Calculations on an O atom (bonded to 1 In, 2 Ga and 1 Zn; 3.46 Å from the defect) at an O vacancy holding two H (charge +2; as one H on metal and a hydroxyl; the missing O was bonded to 1 In and 2 Ga; nearest metals Ga at 1.7 Å, In at 2.2 Å, Ga at 2.5 Å, Zn at 3.0 Å and Ga at 3.5 Å) in reduced-density amorphous InGaZnO4 (ρ = 5.53 g cm⁻³) with HSE06 on r²SCAN geometries (remark: such values missed their lab check; a learned potential made the glass) yield a NQCC C_Q for ¹⁷O of 2.39 MHz.